DFT results

According to r2SCAN, Ba2Ni2Ag [Immm] has a formation energy per atom of 0.05 eV atom⁻¹.

At the r2SCAN level, La2CuZn3 [Fmmm] shows a formation energy per atom of -0.32 eV atom⁻¹.

At the r2SCAN+rVV10 level, TbDyNBrCl₂ [C2/m] shows a formation energy per atom of -2.41 eV atom⁻¹.

According to r2SCAN+rVV10, LaRhSb [P6₃/mmc] has a formation energy per atom of -1.06 eV atom⁻¹.

According to r2SCAN, cubic Laves phase UOs₂ has a formation energy per atom of -0.14 eV atom⁻¹.

At the r2SCAN level, ZrZnSi [P6̄m2] shows a formation energy per atom of -0.59 eV atom⁻¹.

At the r2SCAN+rVV10 level, K2Hg2CdSe4 [C2/m] shows a formation energy per atom of -0.76 eV atom⁻¹.

At the r2SCAN level, Mo₄Mn₃ [P6/mmm] shows a formation energy per atom of 0.11 eV atom⁻¹.

At the r2SCAN level, V₅Mo₄Mn [P4/mmm] shows a formation energy per atom of -0.13 eV atom⁻¹.

At the r2SCAN level, NbPd₁₂In₃ [P4/mmm] shows a formation energy per atom of -0.50 eV atom⁻¹.

At the r2SCAN+rVV10 level, Fr2RbTaPo4 [I-42m] shows a formation energy per atom of -0.68 eV atom⁻¹.

According to r2SCAN, Ba₂Ca₆Pt [Fm3̄m] has a formation energy per atom of -0.27 eV atom⁻¹.

According to r2SCAN, ScTiN [Pnma] has a formation energy per atom of -1.36 eV atom⁻¹.

According to r2SCAN, TlNbTeO6 [Ima2] has a formation energy per atom of -1.80 eV atom⁻¹.

According to r2SCAN, VSnSb [Fddd] has a formation energy per atom of -0.04 eV atom⁻¹.

At the r2SCAN level, AgBi2CuO2S2 [P-4m2] shows a formation energy per atom of -0.70 eV atom⁻¹.

According to r2SCAN, Rb₂U₃IrO₁₂ [R3̄m] has a formation energy per atom of -2.68 eV atom⁻¹.

According to r2SCAN, Ce₅Nd₃N₈ [R3̄m] has a formation energy per atom of -1.67 eV atom⁻¹.

At the r2SCAN level, Rb₂ReClF₅ [I4mm] shows a formation energy per atom of -2.55 eV atom⁻¹.

At the r2SCAN+rVV10 level, CsAcPo2 [R-3m] shows a formation energy per atom of -1.53 eV atom⁻¹.

At the r2SCAN+rVV10 level, CaGa2Br4 [C2/m] shows a formation energy per atom of -1.24 eV atom⁻¹.

According to r2SCAN, ordered Ba₀.₅Ca₀.₅Au₅ [Pmmm] has a formation energy per atom of -0.46 eV atom⁻¹.

According to r2SCAN, Sc₄Zn₃Si [R3̄m] has a formation energy per atom of -0.48 eV atom⁻¹.

At the r2SCAN level, SrNiIrGe₂ [I4̄m2] shows a formation energy per atom of -0.59 eV atom⁻¹.

At the r2SCAN level, LaPtAg [Cmcm] shows a formation energy per atom of -0.81 eV atom⁻¹.

According to r2SCAN, Yb₂Fe₁₂P₇ [P6̄] has a formation energy per atom of -0.54 eV atom⁻¹.

At the r2SCAN+U level, Cu₂NiF₉ [C2] shows a formation energy per atom of -1.68 eV atom⁻¹.

According to r2SCAN+rVV10, C₈H₇BrO₂Ru [P1̄] has a formation energy per atom of -0.25 eV atom⁻¹.

According to r2SCAN, Y₄RuCu [C2/c] has a formation energy per atom of -0.23 eV atom⁻¹.

According to r2SCAN, Sr₂Pt₃O₈ [C2/m] has a formation energy per atom of -1.49 eV atom⁻¹.

According to r2SCAN+rVV10, Ba₂Ta₂S₇ [C2/m] has a formation energy per atom of -1.50 eV atom⁻¹.

According to r2SCAN, La₅AuGa₄Al₁₅ [I4mm] has a formation energy per atom of -0.52 eV atom⁻¹.